Pd2Te3 (R-3m)
functional: r2SCAN
formation energy from the elements: -0.3 eV atom⁻¹

UMoC2 (Pnma)
functional: LDA+SOC
remark: doubtful: it includes the strain energy of another functional's geometry
formation energy from the elements: -0.4 eV atom⁻¹

SrPb2Te3 (P-3m1)
functional: r²SCAN+rVV10
remark: doubtful: it includes the strain energy of another functional's geometry
formation energy from the elements: -1.0 eV atom⁻¹

Mg4SeTe3 (Amm2)
functional: PBEsol
formation energy from the elements: -0.9 eV atom⁻¹

AgGaSn2 (P4/mmm)
functional: WC
remark: doubtful: it includes the strain energy of another functional's geometry
formation energy from the elements: 0.0 eV atom⁻¹

Nb2SbO7F (Cmmm)
functional: LDA
formation energy from the elements: -2.7 eV atom⁻¹

RbTe (P-62m)
functional: PBEsol
formation energy from the elements: -0.8 eV atom⁻¹

La2ScGe2 (P4/mbm)
functional: HSE06
remark: doubtful: it includes the strain energy of another functional's geometry
formation energy from the elements: -0.9 eV atom⁻¹

TaNbP2 (C2)
functional: r2SCAN
formation energy from the elements: -1.1 eV atom⁻¹

SnSi6Ge5 (P1)
functional: MACE-MPA-0 (machine-learned potential)
formation energy from the elements: 0.2 eV atom⁻¹

Ba2NiPtO6 (P3m1)
functional: HSE06
remark: doubtful: it includes the strain energy of another functional's geometry
formation energy from the elements: -1.7 eV atom⁻¹

LaFI2 (P63/mmc), sheet, 1 layer
functional: BLYP+D3(BJ)
formation energy from the elements: -2.8 eV atom⁻¹

InSe3 (P1), sheet, 1 layer
functional: PBEsol+D3(BJ)
remark: doubtful: it includes the strain energy of another functional's geometry
formation energy from the elements: 0.0 eV atom⁻¹

TaNbMo2S7Se (Cm)
functional: r²SCAN+D3(BJ)
formation energy from the elements: -1.1 eV atom⁻¹

Fr3As (P63/mmc)
functional: HSE06
remark: doubtful: it includes the strain energy of another functional's geometry
formation energy from the elements: -0.2 eV atom⁻¹

Rh2Zn4GeSi (P-6m2)
functional: PET-OMat-S (machine-learned potential)
formation energy from the elements: -0.3 eV atom⁻¹

LaCo2GeN (Cmcm)
functional: HSE06
remark: doubtful: the cell isn't fully relaxed
formation energy from the elements: -0.6 eV atom⁻¹

PtTa2Te6 (C2/m)
functional: HSE06
remark: doubtful: it includes the strain energy of another functional's geometry
formation energy from the elements: -0.5 eV atom⁻¹

V5Al4 (I4/mmm)
functional: HSE06
remark: doubtful: it includes the strain energy of another functional's geometry
formation energy from the elements: -0.3 eV atom⁻¹

Hg2TeS (P1)
functional: PET-OMAD-S+D3(BJ) (machine-learned potential)
formation energy from the elements: -0.1 eV atom⁻¹

SrScHfPt2 (I-4m2)
functional: r²SCAN+SOC
formation energy from the elements: -1.0 eV atom⁻¹

AuCuS4 (P2/c)
functional: HSE06
formation energy from the elements: 0.0 eV atom⁻¹

CuAgMnSiS4 (I-4)
functional: BEEF-vdW
formation energy from the elements: -0.5 eV atom⁻¹

Cd5S3Te2 (Imm2)
functional: HSE06
formation energy from the elements: -0.7 eV atom⁻¹

Sr2Sc2Ag2TeSe5 (Cm)
functional: r²SCAN+rVV10
remark: doubtful: it includes the strain energy of another functional's geometry
formation energy from the elements: -1.6 eV atom⁻¹

Hf3TaSe4Te4 (Cm), 2D slab, layer count 1
functional: LDA
remark: doubtful: it includes the strain energy of another functional's geometry
formation energy from the elements: -0.8 eV atom⁻¹

WSSe (Pmma), 2D slab, layer count 1
functional: r2SCAN
remark: doubtful: it includes the strain energy of another functional's geometry
formation energy from the elements: -0.7 eV atom⁻¹

Al2Ga2PAs2Sb (P1)
functional: PBEsol
formation energy from the elements: -0.3 eV atom⁻¹

RhGeTe (Pbca)
functional: HSE06
remark: doubtful: it includes the strain energy of another functional's geometry
formation energy from the elements: -0.7 eV atom⁻¹

LaYNi2Ge4 (Amm2)
functional: HSE06
remark: doubtful: it includes the strain energy of another functional's geometry
formation energy from the elements: -0.8 eV atom⁻¹

Ca4PtAu (P4/mmm)
functional: r2SCAN
formation energy from the elements: -0.7 eV atom⁻¹

ZrPd5In4 (P4/mmm)
functional: optB88-vdW
remark: doubtful: it includes the strain energy of another functional's geometry
formation energy from the elements: -0.5 eV atom⁻¹